First-principles data

- Sc6Pb5 (space group Ibam), r²SCAN geometry, c < a < b setting: PBEsol + Boltzmann transport with a constant mean free path (remark: the same calculation in r2SCAN missed its lab check) Hall carrier density at 295 K from the absolute value of the average Hall coefficient 0.689 ×10²² cm⁻³, μH/λ at 295 K (mean free path λ in nm) 2.20 cm²/Vs
- LuAlB4 (space group Cmmm), r²SCAN geometry, c < a < b setting: HSE06 + Boltzmann transport with a constant mean free path (remark: the same calculation in r2SCAN missed its lab check; so anisotropic that a polycrystal's value can lie far from the mean) Hall carrier density at 295 K from the absolute value of the average Hall coefficient 3.37 ×10²² cm⁻³, μH/λ at 295 K (mean free path λ in nm) 0.836 cm²/Vs
- LaZnGa (space group P63/mmc), geometry optimized at the r²SCAN level: HSE06 + Boltzmann transport with a constant mean free path (remark: the same calculation in r2SCAN missed its lab check; the mean Hall coefficient's sign depends on the scattering that is assumed) Hall carrier density at 295 K from the absolute value of the average Hall coefficient 3.60 ×10²² cm⁻³, μH/λ at 295 K (mean free path λ in nm) 0.541 cm²/Vs
- KCu4S3 (space group P4/mmm), geometry optimized at the r²SCAN level: PBEsol + Boltzmann transport with a constant mean free path (remark: the same calculation in r2SCAN missed its lab check; so anisotropic that a polycrystal's value can lie far from the mean) Hall carrier density at 295 K from the absolute value of the average Hall coefficient 0.602 ×10²² cm⁻³, μH/λ at 295 K (mean free path λ in nm) 3.51 cm²/Vs
- In5Bi3 (space group I4/mcm), geometry optimized at the r²SCAN level: HSE06 + Boltzmann transport with a constant mean free path (remark: the same calculation in r2SCAN missed its lab check; without dispersion, so weakly bound layers or chains may lie too far apart; may not be converged) Hall carrier density at 295 K from the absolute value of the average Hall coefficient 2.05 ×10²² cm⁻³, μH/λ at 295 K (mean free path λ in nm) 1.60 cm²/Vs
- SrAg2Si2 (space group I4/mmm), r2SCAN structure: LAK + Boltzmann transport with a constant mean free path (remark: the same calculation in r2SCAN missed its lab check) Hall carrier density at 295 K from the absolute value of the average Hall coefficient 17.0 ×10²² cm⁻³, μH/λ at 295 K (mean free path λ in nm) 0.238 cm²/Vs
- BaCu2Ga (space group R-3m), geometry optimized at the r²SCAN level: PBEsol + Boltzmann transport with a constant mean free path (remark: the same calculation in r2SCAN missed its lab check; so anisotropic that a polycrystal's value can lie far from the mean) Hall carrier density at 295 K from the absolute value of the average Hall coefficient 3.42 ×10²² cm⁻³, μH/λ at 295 K (mean free path λ in nm) 1.29 cm²/Vs
- Ca5Cu2Cd (space group I4/mcm), r2SCAN structure: HSE06 + Boltzmann transport with a constant mean free path (remark: the same calculation in r2SCAN missed its lab check) Hall carrier density at 295 K from the absolute value of the average Hall coefficient 16.7 ×10²² cm⁻³, μH/λ at 295 K (mean free path λ in nm) 0.185 cm²/Vs
- PdCu4 (space group P42/m), r2SCAN structure: PBEsol + Boltzmann transport with a constant mean free path (remark: the same calculation in r2SCAN missed its lab check) Hall carrier density at 295 K from the absolute value of the average Hall coefficient 26.9 ×10²² cm⁻³, μH/λ at 295 K (mean free path λ in nm) 0.233 cm²/Vs
- K3Au5In (space group Imma), r2SCAN-relaxed structure, a < c < b: PBEsol + Boltzmann transport with a constant mean free path (remark: the same calculation in r2SCAN missed its lab check) Hall carrier density at 295 K from the absolute value of the average Hall coefficient 0.495 ×10²² cm⁻³, μH/λ at 295 K (mean free path λ in nm) 3.38 cm²/Vs
- BaCu4As2 (space group R-3m), geometry optimized at the r²SCAN level: r2SCAN + spin-orbit coupling + Boltzmann transport with a constant mean free path (remark: the same calculation in r2SCAN missed its lab check) Hall carrier density at 295 K from the absolute value of the average Hall coefficient 1.24 ×10²² cm⁻³, μH/λ at 295 K (mean free path λ in nm) 1.52 cm²/Vs
- filled skutterudite LaOs4P12 (space group Im-3), r2SCAN structure: LAK + Boltzmann transport with a constant mean free path (remark: the same calculation in r2SCAN missed its lab check) Hall carrier density at 295 K from the absolute value of the average Hall coefficient 0.660 ×10²² cm⁻³, μH/λ at 295 K (mean free path λ in nm) 2.20 cm²/Vs